Calculated properties

Calculations on Co2CsP2 [I4/mmm] (-1.6% uniaxial strain along [001]) with DFT-PBEsol (remark: without LO-TO splitting) yield a highest zone-center phonon of 400 cm⁻¹.
With DFT-r2SCAN, we obtain for Al7PAs5Sb [R3m] a formation energy of -0.57 eV per atom.
With DFT-PBEsol, we obtain for Mg4SiGe [R-3m] a volume of 21.3 Å³ per atom.
Calculations on Ga2Ag2S3Te [C2] (+1.5% biaxial strain in the (010) plane, other dimensions held) with DFT-HSE06 (remark: without LO-TO splitting) yield a highest zone-center phonon of 332 cm⁻¹.
With DFT-HSE06, we obtain for Rb3SeO4F [P-43m] a volume of 21.7 Å³ per atom.
With DFT-r2SCAN, we obtain for cadmium telluride (CdTe) (-2% biaxial strain in the (110) plane) an energy relative to the unstrained cell of 5.681 meV/atom and a mean in-plane stress, positive in tension of -1.290 GPa.
With DFT-PBEsol, we obtain for AlIn2BAs4 [Amm2] (+2.25% biaxial strain in the (001) plane) an energy relative to the unstrained cell of 6.745 meV/atom and a mean in-plane stress, positive in tension of 2.055 GPa.
With DFT-PBEsol, we obtain for TiZrMgO5 [Cmc21] a shear modulus (Hill average) of 64.81 GPa, a Young's modulus (Hill average) of 171.0 GPa, a highest zone-centre vibration of the computed cell of 742.1 cm⁻¹, an energy of mixing from MgTi2O5 and MgZr2O5 in the Cmcm structure of 14.02 meV/atom, a Poisson's ratio (Hill average) of 0.319 and a longitudinal speed of sound in a polycrystal of 7.714 km/s.
Calculations on CuTi4C2Sb [P-6m2] with PET-OMat-S (machine-learned potential) (remark: without LO-TO splitting) yield a highest zone-center phonon of 595 cm⁻¹.
With DFT-r2SCAN, we obtain for ZnCoMn2 [P4mm] (remark: doubtful: two programs disagree under PBEsol) a lowest optical phonon at the zone centre (negative if imaginary) of 166.1 cm⁻¹.
Calculations on CuMoCo [P4/nmm] with DFT-r2SCAN yield a volume of 12.6 Å³ per atom.
Calculations on B1 aluminum nitride (+2.4% biaxial strain in the (001) plane) with WC yield an energy relative to the unstrained cell of 13.07 meV/atom and a mean in-plane stress, positive in tension of 10.16 GPa.